Simulation summary

formula; case; theory; remark; undoped-host energy of the Γ–Z conduction valley 0.33 of the way from Γ toward Z, measured from the CBM [eV]; Δ(E_valley − E_CBM) on doping for the conduction valley at fraction 0.33 from Γ toward Z [eV]
P-4m2 Si3Ge with 3.8×10²⁰ Sb atoms/cm³ occupying 1.04% of the Si positions; ordered alloy, periodic array of neutral dopants, site beside 2 Si and 2 Ge, at the undoped r2SCAN lattice, site symmetry mm2, no spin-orbit coupling; DFT-r2SCAN; "not checked against measurements; another form is close in energy, and other methods may prefer it"; 0.189; 0.002